First-principles data

Calculations on a Cl atom (no bond to the surface; accepting 3 H bonds from O) of reacted HfCl4 (split into Cl3Hf (on O) and Cl (with no bond to the surface)) on (0001) face of AlN with three quarters of its outermost aluminum atoms bound to OH and the remainder to H₂O (adsorbed at a surface density of 1.00 × 10¹⁴ per cm²) with r²SCAN+rVV10 (remark: the slab has an unscreened polarization field; the surface is metastable, as it has a lower form; other products may be lower) yield a min. accepted H-bond length (H···A, donor O) of 1.85 Å and a height above the topmost non-hydrogen atom of the adsorbate-free surface of 2.0 Å.

With r²SCAN+rVV10, we obtain for an I atom (no bond to the surface; accepting 3 H bonds from O) of reacted HI (split into I (with no bond to the surface) and H (on O)) on hydroxyl-terminated α-Al₂O₃(0001) at a bridging OH coverage of 15.3 nm⁻² (adsorbed at a surface density of 0.73 × 10¹⁴ per cm²) (remark: other products may be lower) a min. accepted H-bond length (H···A, donor O) of 2.19 Å and a height above the topmost non-hydrogen atom of the adsorbate-free surface of 3.0 Å.